Formula & Symmetry & Method & CIE 1976 lightness & CIELAB a* & b* & Chroma (C*$_{ab}$) \\
\hline
ZnCu$_2$Mg$_2$ & Immm, no. 71 & r²SCAN & 88 & 7 & 1 & 7 \\